Calculated properties

Within optB86b-vdW on r2SCAN geometries, Au dissolved in CTi (space group Fm-3m) (Δμi ≤ 0 and vacancy E_f ≥ 0 as the only bounds on the rich limits, no limits from other compounds) (remark: the same calculation in r2SCAN missed its lab check) is found to have an equilibrium Ea for C-vacancy-assisted diffusion from the ground-state site, Ti-rich of 3.01 eV and an equilibrium activation energy Q for diffusion via C vacancies in the C-rich limit, measured from its lowest-energy site of 3.87 eV.